| Compound | Symmetry | Theory | Result | experimental value |
|---|---|---|---|---|
| tantalum palladium selenide (Ta$_2$Pd$_3$Se$_8$) | Pbam | r2SCAN+rVV10 | density 7.48 g/cm³; energy above competing phases -40 meV/atom; cohesive energy 4.67 eV/atom | - |
| yttrium bismuth sulfide (Y$_3$BiS$_6$) | P2$_1$/m | r2SCAN | density 4.94 g/cm³; energy above competing phases 26 meV/atom; cohesive energy 5.12 eV/atom | - |
| intermetallic Ti$_4$Al$_3$ | P6/mmm | r2SCAN | density 4.00 g/cm³; energy above competing phases 5 meV/atom; cohesive energy 4.61 eV/atom; states at Fermi level 0.51 per eV per atom | - |
| N$_6$Sr | Fddd | r2SCAN | density 2.73 g/cm³; energy above competing phases 60 meV/atom; cohesive energy 4.59 eV/atom | density = 2.73 g/cm³ |
| technetium iron silicide (TcFe$_6$Si) | Cmmm | r2SCAN | density 7.97 g/cm³; energy above competing phases 136 meV/atom; cohesive energy 4.88 eV/atom; states at Fermi level 0.73 per eV per atom | - |
| Mg$_3$SSe$_2$ | P$\bar{3}$m1 | r2SCAN | density 3.73 g/cm³; energy above competing phases 19 meV/atom; cohesive energy 3.71 eV/atom | - |
| intermetallic La$_7$Pt$_5$ | C2/m | r2SCAN | density 9.07 g/cm³; energy above competing phases 20 meV/atom; cohesive energy 5.74 eV/atom; states at Fermi level 0.75 per eV per atom | - |
| gallium titanium nitride (GaTi$_4$N$_3$) | P6$_3$/mmc | r2SCAN | density 5.64 g/cm³; energy above competing phases -19 meV/atom; cohesive energy 6.15 eV/atom; states at Fermi level 0.17 per eV per atom | - |
| Sc$_2$SiTe | R$\bar{3}$m | HSE06 | density 4.44 g/cm³; energy above competing phases 42 meV/atom | - |
| HfZrCN | R3m | r2SCAN | density 9.97 g/cm³; energy above competing phases 8 meV/atom; cohesive energy 7.68 eV/atom; states at Fermi level 0.23 per eV per atom | - |
| intermetallic Pd$_4$GaSn | Pnma | r2SCAN | density 10.60 g/cm³; energy above competing phases 20 meV/atom; cohesive energy 4.32 eV/atom; states at Fermi level 0.33 per eV per atom | - |
| CuGa2AsSe2 | I-4m2 | r2SCAN | density 5.45 g/cm³; energy above competing phases 12 meV/atom; cohesive energy 3.44 eV/atom | - |
| lead selenide (PbSe$_2$) | P$\bar{3}$m1 | r2SCAN+rVV10 | density 7.77 g/cm³; energy above competing phases 286 meV/atom; cohesive energy 2.98 eV/atom; states at Fermi level 0.61 per eV per atom | - |
| yttrium nickel silicide (YNiSi) | P4/nmm | r2SCAN | density 5.50 g/cm³; energy above competing phases 33 meV/atom; cohesive energy 5.29 eV/atom; states at Fermi level 0.86 per eV per atom | - |
| intermetallic YAgIn$_2$ | Cmcm | r2SCAN | density 7.63 g/cm³; energy above competing phases 24 meV/atom; cohesive energy 3.39 eV/atom; states at Fermi level 0.40 per eV per atom | - |
| lithium hydride (Li$_5$H$_4$) | P$\bar{3}$m1 | r2SCAN+rVV10 | density 0.78 g/cm³; energy above competing phases 24 meV/atom; cohesive energy 2.34 eV/atom; states at Fermi level 0.05 per eV per atom | - |